First-principles data

r2SCAN on HSE06 geometries run on bixbyite In₂O₃, V_In-Hᵢ, charge -1, spin 1/2, on the In site with 6 O at a mean 2.19 Å, about C1 symmetry, nucleus: In with 6 O at 2.09 to 2.21 Å, 2.18 Å from the atom with the most spin (remark: this charge is never the stable one; the isotropic part lacks core polarization) finished: ¹¹⁵In isotropic hyperfine constant = -109 MHz, axial hyperfine parameter b for indium-115 (with A∥ = a + 2b) = -3.23 MHz